Calculated properties

- monoclinic ZrO2, Sc-Cl pair (Sc_Zr–Cl_O), q = -1, S = 1/2, 3-fold coordinated O site with a mean Zr–O distance of 2.09 Å, approximate C1 symmetry: hybrid DFT (HSE06) net spin on all the Cl atoms 0.01 electrons, net spin on all the O atoms 0.28 electrons, net spin on all the Sc atoms 0.00 electrons, net spin on all the Zr atoms 0.70 electrons